When Pb1 Ru1 Si1 Y1 (space group P21/m) is calculated with r²SCAN+rVV10, the V/N is 20.7 Å³/atom. When Ga2 In1 La4 (space group R-3m) is calculated with r²SCAN+SOC, the D(E) averaged from about 0.2 eV below to about 0.2 eV above EF is 0.990 states/eV per atom. We ran r2SCAN meta-GGA on the Ca5 Mg1(11-20) surface (space group P-6m2) (film thickness 7.6 Å) and found that its work function φ is 2.67 eV. We ran DFT-LDA on the Mo4 V1(001) surface (space group C2/m) (film thickness 5.3 Å) and found that its work function φ is 4.08 eV. When the Rh1 Sn1 Sr1(100) surface (space group P4/nmm) (film thickness 13.4 Å) is calculated with MS-PBEl, the D(E) averaged from about 0.2 eV below to about 0.2 eV above EF is 0.614 states/eV per atom. When a Ta-for-Nb substitution in C2 N2 Nb1 Zr3 (space group R-3m) (1 in every 4 substituted) is calculated with HSE06 hybrid DFT, the D(E) averaged from about 0.4 eV below to about 0.4 eV above EF is 0.263 states/eV per atom. We ran rev-vdW-DF2 on P1 Se4 Ti1 (space group P2/m) and found that its V/N is 22.0 Å³/atom. When the (100) surface of Pd2AuGa2 (space group P4/mbm) (10.7 Å film) is calculated with HSE03+SOC (remark: doubtful: it includes the strain energy of another functional's geometry), the surface energy per unit area is 1.38 J/m^2. We ran r²SCAN+D4 on the (111) surface of K2Po (space group Fm-3m) (19.1 Å film) and found that its conduction band minimum below the vacuum level is 1.59 eV. We ran MS-B86bl on a Hf-for-Mg substitution in spinel MgV2O4 (1 in every 4 substituted) (remark: not the ground state) and found that its D(E) averaged from about 0.4 eV below to about 0.4 eV above EF is 0.252 states/eV per atom, its spin polarization ratio near the Fermi energy is 99.37 %, its total spin magnetic moment of the cell is 18 μB and its highest spin magnetic moment among all atomic sites is 2.163 μB. We ran HSE06 hybrid DFT on a neutral C vacancy defect in C1 Hf1 Zr1 (space group P3m1) (27 atoms/cell) and found that its D(E) averaged from about 0.4 eV below to about 0.4 eV above EF is 0.562 states/eV per atom. When Er1 Ni6 Si4 Y1 (space group P6/mmm) is calculated with HSE06 hybrid DFT (remark: not the ground state; doubtful: the cells may be in different spin or electronic states, so their differences needn't come from the stated change), the D(E) averaged from about 0.4 eV below to about 0.4 eV above EF is 0.504 states/eV per atom and the mixing enthalpy with respect to P6/mmm YNi3Si2 and P6/mmm ErNi3Si2 is -11.43 meV per atom. We ran r²SCAN+SOC on Ta2 V1 W3 (space group P4/mmm) and found that its V/N is 16.0 Å³/atom. When Hf1 O6 Pt2 (space group P-31m) is calculated with r²SCAN+D3(BJ), the V/N is 11.3 Å³/atom. We ran r²SCAN+SOC on Y4BS3 (space group Cmmm) and found that its D(E) averaged from about 0.4 eV below to about 0.4 eV above EF is 0.265 states/eV per atom. We ran r2SCAN meta-GGA on a neutral Ga-on-Sn antisite (4-fold site) in Sr2Cu4GaSn3 (space group P-4m2) (30-atom cell, from the pure elements) (remark: doubtful) and found that its defect formation enthalpy ΔHf is 0.06 eV. When In1 Pd1 Ti6 (space group Pm-3) is calculated with r²SCAN+rVV10, the D(E) averaged from about 0.4 eV below to about 0.4 eV above EF is 1.177 states/eV per atom. When P substituting for Se (site 3 of 3) in Ba2UCu2Se5 (space group C2/m) (1 in 15) is calculated with DFT (PBEsol) (remark: doubtful: the moment doesn't fit the electron count, so bands are partly filled on this k-mesh), the total spin magnetic moment of the cell is 5.128 μB and the highest spin magnetic moment among all atomic sites is 1.731 μB. When Bi1 Eu2 Sb2 (space group Immm) is calculated with DFT (PBEsol), the magnetic moment is 2.72 μ_B/atom. When the Co1 Ge4 La2 Pt1(110) surface (space group Amm2) (film thickness 7.6 Å) is calculated with DFT (PBEsol), the mean NN distance is 2.535 Å, the geometric slab thickness excluding atomic radii is 6.081 Å and the minimum atomic pair distance r_min is 2.257 Å. We ran r2SCAN meta-GGA on the (001) surface of ZnWO4 (space group P21/c) (7.7 Å film) and found that its mean NN distance is 1.854 Å, its geometric slab thickness excluding atomic radii is 6.924 Å and its minimum atomic pair distance r_min is 1.760 Å. We ran DFT-LDA on KInTe2 (space group I4/mcm) and found that its formation enthalpy is -0.70 eV per atom. When a Pt-for-Ag substitution in Ag1 Au1 La6 (space group C2/m) (1 in every 4 substituted) is calculated with mBEEF, the D(E) averaged from about 0.4 eV below to about 0.4 eV above EF is 1.061 states/eV per atom. We ran r2SCAN meta-GGA on Hg2Zn3Se2Te3 (space group R3m) and found that its formation enthalpy is -0.46 eV per atom. We ran r2SCAN meta-GGA on Al2 As2 Ga3 In1 Sb4 (space group P1) and found that its V/N is 27.8 Å³/atom. We ran sX-LDA on Na3LiCa4Tl4Sn4 (space group P-43m) (remark: doubtful: it includes the strain energy of another functional's geometry) and found that its mixing enthalpy with respect to F-43m NaCaTlSn and F-43m LiCaTlSn is -16.67 meV per atom. When Al2 Ca1 In2 Se4 Sr1 Te4 (space group P2) is calculated with DFT-LDA, the computed energy gap is 0.88 eV. We ran DFT (PBEsol) on Sc3Ru2IrAl3 (space group P-62m) and found that its V/N is 16.7 Å³/atom. When CaTiIr2Ge (space group I-4m2) is calculated with DFT (PBEsol), the lowest q = 0 optical phonon frequency ν_opt (minus sign if imaginary) is 114.7 cm⁻¹. We ran r2SCAN meta-GGA on the Mo4 V1 W8(10-11) surface (space group R-3m) (film thickness 3.8 Å) and found that its mean NN distance is 2.458 Å, its geometric slab thickness excluding atomic radii is 2.771 Å and its minimum atomic pair distance r_min is 2.321 Å. We ran r2SCAN meta-GGA on Sn substituting for Pt in PtCu3 (space group Pm-3m) (1 in 8) and found that its D(E) averaged from about 0.4 eV below to about 0.4 eV above EF is 0.283 states/eV per atom. When Zr4NiCu (space group P4/mcc) is calculated with MS0, the D(E) averaged from about 0.4 eV below to about 0.4 eV above EF is 1.165 states/eV per atom.